Calculated properties

formula, symmetry, system, functional, remark, result
MgCd₃Ta₂Pd₁₈, "I4mm, no. 107", -, DFT-HSE06, doubtful: it includes the strain energy of another functional's geometry, energy of mixing from Mg2TaPd9 and Cd2TaPd9 in the P4/mmm structure 0.097 meV/atom
Pt3Al, P4/mbm, "Rh substituting for Al, 1 in 8", PET-OMat-S (machine-learned potential), -, substitution energy 3.41 eV
B4P3As, P3m1, "(11-20) surface, 4.8 Å film", optPBE-vdW, doubtful: it includes the strain energy of another functional's geometry, surface energy 1.66 J/m²
Pd₄Al₇Co, "Fd-3m, no. 227", far configuration, TPSS, -, density of states within about 0.4 eV of the Fermi level 0.452 states/eV per atom; spin polarisation near the Fermi level -21.06 %; net spin moment of the cell 3.064 μB; largest spin moment on one atom 1.662 μB
SrPt₃Si₂, "P6₃/mmc, no. 194", "point defect Au(Pt) (7-fold site), site fraction 1/18", DFT-r2SCAN, doubtful, density of states within about 0.4 eV of the Fermi level 0.370 states/eV per atom
La5Pb3Sb, P63/mcm, "neutral La vacancy (7-fold site), 36-atom cell, from the pure elements", DFT-r2SCAN, -, defect formation energy 2.89 eV
LaRuCoB₂(100) surface, "I-4m2, no. 119", d_slab = 9.4 Å, r²SCAN+rVV10, -, work function 4.09 eV
Zr₂InSn, "P4/mmm, no. 123", "point defect Pb(In), site fraction 1/8", DFT-HSE06, -, density of states within about 0.4 eV of the Fermi level 0.419 states/eV per atom
CsC, P31m, "neutral Cs vacancy (site 1 of 2), 36-atom cell, C-rich", PET-OMat-S (machine-learned potential), -, defect formation energy 1.67 eV
Sc₂Rh₅CuB₂, "P4/mbm, no. 127", "point defect Sc(Rh)⁰ (4-fold site), supercell size: 40 atoms", DFT-r2SCAN, -, mean outward shift of the defect site's first shell of neighbours 0.123 Å; largest shift of a host atom 0.127 Å
Rh₄PtGa₅(110) surface, "P4/mmm, no. 123", d_slab = 8.3 Å, HSEsol, doubtful: it includes the strain energy of another functional's geometry, surface energy 1.68 J/m²
PtPd₆Au₂(001) surface, "C2/m, no. 12", d_slab = 15.8 Å, SCAN+rVV10, -, work function 5.32 eV